Within r2SCAN, CaMgSi2O6 (C2/c) is found to have a formation enthalpy of -3.1 eV atom⁻¹. Experiment gives CaMgSi2O6 (C2/c) a formation enthalpy of -3206.2 kJ/mol (diopside, 298 K).

Within r²SCAN+rVV10, Ba2AsI (R-3m) is found to have a formation enthalpy of -1.8 eV atom⁻¹.

Heusler CuNi₂Sn was studied in r2SCAN, where its formation enthalpy equals -0.1 eV atom⁻¹.

Within r2SCAN, potassium graphite (KC₈) is found to have a formation enthalpy of -0.1 eV atom⁻¹. When KC8 (Fddd) is measured, the formation enthalpy is -7.8 kcal/mol (298 K).

GaPdPt₃ (Cmcm) was studied in r2SCAN, where its formation enthalpy equals -0.4 eV atom⁻¹.

ScPtSn (P-62c) was studied in r2SCAN, where its formation enthalpy equals -1.1 eV atom⁻¹.

Br₄Er₄O₃ (Pmm2) was studied in r²SCAN+rVV10, where its formation enthalpy equals -3.0 eV atom⁻¹.

Zr8Co2RhCu (C222) was studied in r2SCAN, where its formation enthalpy equals -0.2 eV atom⁻¹.

Bi₂CdInRb (I-4m2) was studied in r²SCAN+rVV10, where its formation enthalpy equals -0.3 eV atom⁻¹.

Within r2SCAN, Ca7Cu17O24 (Pm) is found to have a formation enthalpy of -1.5 eV atom⁻¹.

Ga₃La₅ (C2/m) was studied in r2SCAN, where its formation enthalpy equals -0.5 eV atom⁻¹.

Ag₄AuSn (Amm2) was studied in r2SCAN, where its formation enthalpy equals 0.0 eV atom⁻¹.

Mn₂O₂₀Ta₆Zn₃ (P1) was studied in r²SCAN+U, where its formation enthalpy equals -2.8 eV atom⁻¹.

Within r2SCAN, AgMnSe₄U (Imma) is found to have a formation enthalpy of -1.0 eV atom⁻¹.

Ba₃CrLuS₆ (R-3c) was studied in r²SCAN+rVV10, where its formation enthalpy equals -2.2 eV atom⁻¹.

Within r2SCAN, AgCrS2 (P63/mmc) is found to have a formation enthalpy of -0.7 eV atom⁻¹.

Within r²SCAN+U, Br₂Cl₄NpTl₂ (C2/m) is found to have a formation enthalpy of -1.6 eV atom⁻¹.

Within r²SCAN+rVV10, C₂₅H₃₀Ag₂B₂F₈N₁₀O₂ (P1) is found to have a formation enthalpy of -0.5 eV atom⁻¹.

As₄Ba₂Ni₃ (Fmmm) was studied in r2SCAN, where its formation enthalpy equals -0.7 eV atom⁻¹.

AgBe₂F₈Rb₃ (P-3m1) was studied in r2SCAN, where its formation enthalpy equals -3.0 eV atom⁻¹.

Within r2SCAN, VNi6Al3 (P21/m) is found to have a formation enthalpy of -0.4 eV atom⁻¹.

Ir2Al5 (P63/mmc) was studied in r2SCAN, where its formation enthalpy equals -0.8 eV atom⁻¹.

Within r2SCAN, Ir₄MgZr₃ (R-3m) is found to have a formation enthalpy of -0.8 eV atom⁻¹.

Within r2SCAN, Al₁₂PdZn₃ (P4/mmm) is found to have a formation enthalpy of -0.1 eV atom⁻¹.